Simulation summary

We ran RPBE on rescaled r2SCAN geometries on a free-standing 1.13 nm thick (11-20) film of MoP [P-6m2] (7 atomic layers, with 5.6 N atoms/nm² adsorbed in an ordered layer on the top face, 300 K, current along [0001]) (remark: not checked against measurements; functionals differ widely on its moments; for the clean film: very sensitive to the Fermi level) and found that its ballistic conductance normalized to the clean-film value in the same crystallographic direction is 1.11. When polar Pca2₁ ZrO2 with cation-site fractions of 6.25% Sr and 12.5% Ta (stress-free, one Zr26Ta4Sr2O64 SQS, homogeneous ferroelectric reversal along the tetragonal-mediated path) is calculated with HSE06 on r2SCAN+rVV10 geometries (remark: not checked against measurements; probably an upper bound; the tetragonal structure is distorted), the ΔE_sw (switching barrier) is 30.0 meV per formula unit. We ran HSE06 hybrid DFT on a regular Si-O bond near the HfO2(100) (orthorhombic)/SiO2 (amorphous) interface (0.6 Å into the amorphous SiO2 from interface 1, total charge 0, reaction: among the atoms of Si-O + H2O, a step that breaks Hf-O, Hf-O and O-H and forms Hf-O and O-H) (remark: one path at one site in one model; not checked against measurements) and found that its ΔE_IS vs. neutral site + H2O(g) is -0.90 eV and its final-state energy relative to the isolated neutral site and gas-phase H2O is 0.63 eV. We ran DFT (PBEsol) on substitutional Pt on the Al site at the 1/2⟨110⟩ 60° dislocation in aluminum [Fm-3m, #225] (1/2⟨110⟩(111) slip system, dislocation line along ⟨110⟩, one defect every 8.5 Å along the dislocation) (remark: the same calculation in r2SCAN missed its lab check) and found that its E_b to the dislocation, positive if attractive is 0.26 eV.